First-principles data

zinc-blende Ge0.5Si0.5, cobalt substitutional on germanium, ordered cell, neutral defect with 1 unpaired spin, defect density 1e20 cm⁻³; HSE06 (partly with r²SCAN force constants) + T-matrix and Boltzmann transport (remark: the same calculation in r2SCAN missed its lab check; leaves out scattering by the defect's spin or reorientation; rough, as its electronic state depends on the k-points; the real, disordered material conducts heat much less well); mean phonon-defect scattering rate from the mass change alone (0.5 THz) 0.00033 ns⁻¹; mean phonon-defect scattering rate from the mass change alone (1 THz) 0.0057 ns⁻¹; mean phonon-defect scattering rate from the mass change alone (1.5 THz) 0.032 ns⁻¹; mean phonon-defect scattering rate from the mass change alone (2 THz) 0.13 ns⁻¹; mean phonon-defect scattering rate from the mass change alone (3 THz) 1.8 ns⁻¹; mean phonon-defect scattering rate from the mass change alone (4 THz) 4.3 ns⁻¹
3C-SiC (F-43m), S on C's site, charge +1, 1 unpaired electron, no free-carrier scattering, 1e20 defects/cm³; PBEsol (partly with r²SCAN force constants) + T-matrix and Boltzmann transport (remark: the same calculation in r2SCAN missed its lab check on dopants that give free carriers; leaves out scattering by the defect's spin or reorientation); mean phonon-defect scattering rate from the mass change alone (2 THz) 0.040 ns⁻¹; mean phonon-defect scattering rate from the mass change alone (3 THz) 0.23 ns⁻¹; mean phonon-defect scattering rate from the mass change alone (4 THz) 0.86 ns⁻¹; mean phonon-defect scattering rate from the mass change alone (6 THz) 7.5 ns⁻¹; mean phonon-defect scattering rate from the mass change alone (8 THz) 32 ns⁻¹; mean phonon-defect scattering rate from the mass change alone (12 THz) 16 ns⁻¹
α-Al2O3 (R-3c), Pt on Al's site, charge -3, Pt relaxed off the site, no free-carrier scattering, 1e20 defects/cm³; HSE06 (partly with r²SCAN force constants) + T-matrix and Boltzmann transport (remark: the same calculation in r2SCAN missed its lab check on dopants that give free carriers); mean phonon-defect scattering rate from the mass change alone (2 THz) 5.3 ns⁻¹; mean phonon-defect scattering rate from the mass change alone (3 THz) 100 ns⁻¹; mean phonon-defect scattering rate from the mass change alone (4 THz) 540 ns⁻¹; mean phonon-defect scattering rate from the mass change alone (6 THz) 79 ns⁻¹; mean phonon-defect scattering rate from the mass change alone (8 THz) 68 ns⁻¹; mean phonon-defect scattering rate from the mass change alone (12 THz) 42 ns⁻¹
sphalerite ZnTe, antimony substitutional on tellurium, N_defect = 1e20 cm^-3, charge state -1, free-carrier scattering omitted; HSE06 (partly with r²SCAN force constants) + T-matrix and Boltzmann transport (remark: the same calculation in r2SCAN missed its lab check on dopants that give free carriers; the change in the bonds probably reaches beyond the atoms calculated); mean phonon-defect scattering rate from the mass change alone (0.5 THz) 0.00020 ns⁻¹; mean phonon-defect scattering rate from the mass change alone (1 THz) 0.0047 ns⁻¹; mean phonon-defect scattering rate from the mass change alone (1.5 THz) 0.055 ns⁻¹; mean phonon-defect scattering rate from the mass change alone (2 THz) 0.075 ns⁻¹
beta-Si3N4 (P63/m), S on N's site, 2c (on the threefold axis) N site, charge -1, no free-carrier scattering, 1e20 defects/cm³; PBEsol (partly with r²SCAN force constants) + T-matrix and Boltzmann transport (remark: the same calculation in r2SCAN missed its lab check on dopants that give free carriers; this method makes the pure crystal's conductivity far too high); mean phonon-defect scattering rate from the mass change alone (2 THz) 0.068 ns⁻¹; mean phonon-defect scattering rate from the mass change alone (3 THz) 0.44 ns⁻¹; mean phonon-defect scattering rate from the mass change alone (4 THz) 1.0 ns⁻¹; mean phonon-defect scattering rate from the mass change alone (6 THz) 14 ns⁻¹; mean phonon-defect scattering rate from the mass change alone (8 THz) 39 ns⁻¹; mean phonon-defect scattering rate from the mass change alone (12 THz) 27 ns⁻¹
wurtzite AlN, chromium substitutional on aluminum, defect conc. 1E20/cm3, q = -1, 4 unpaired e⁻, excl. free-carrier scattering; r²SCAN + T-matrix and Boltzmann transport (remark: this method missed its lab check on dopants that give free carriers; leaves out scattering by the defect's spin or reorientation); mean phonon-defect scattering rate from the mass change alone (2 THz) 0.11 ns⁻¹; mean phonon-defect scattering rate from the mass change alone (3 THz) 0.63 ns⁻¹; mean phonon-defect scattering rate from the mass change alone (4 THz) 2.6 ns⁻¹; mean phonon-defect scattering rate from the mass change alone (6 THz) 35 ns⁻¹; mean phonon-defect scattering rate from the mass change alone (8 THz) 49 ns⁻¹; mean phonon-defect scattering rate from the mass change alone (12 THz) 37 ns⁻¹
wurtzite ZnO, platinum substitutional on zinc, 1×10²⁰ defects per cm³ in the -1 charge state, 1 unpaired spin each, Pt displaced from the lattice site, without phonon-carrier scattering; r²SCAN + T-matrix and Boltzmann transport (remark: this method missed its lab check on dopants that give free carriers; leaves out scattering by the defect's spin or reorientation); mean phonon-defect scattering rate from the mass change alone (1.5 THz) 9.8 ns⁻¹; mean phonon-defect scattering rate from the mass change alone (2 THz) 82 ns⁻¹; mean phonon-defect scattering rate from the mass change alone (3 THz) 29 ns⁻¹; mean phonon-defect scattering rate from the mass change alone (4 THz) 26 ns⁻¹
rutile SnO2 (#136), magnesium substitutional on tin, defect charge -1, spin moment 1 μ_B, 1×10²⁰ defects per cm³, phonon-electron scattering not included; PBEsol (partly with r²SCAN force constants) + T-matrix and Boltzmann transport (remark: the same calculation in r2SCAN missed its lab check on dopants that give free carriers; leaves out scattering by the defect's spin or reorientation; the change in the bonds probably reaches beyond the atoms calculated; sensitive to a small gap between the defect's levels); mean phonon-defect scattering rate from the mass change alone (1.5 THz) 0.53 ns⁻¹; mean phonon-defect scattering rate from the mass change alone (2 THz) 1.7 ns⁻¹; mean phonon-defect scattering rate from the mass change alone (3 THz) 11 ns⁻¹; mean phonon-defect scattering rate from the mass change alone (4 THz) 36 ns⁻¹; mean phonon-defect scattering rate from the mass change alone (6 THz) 49 ns⁻¹; mean phonon-defect scattering rate from the mass change alone (8 THz) 63 ns⁻¹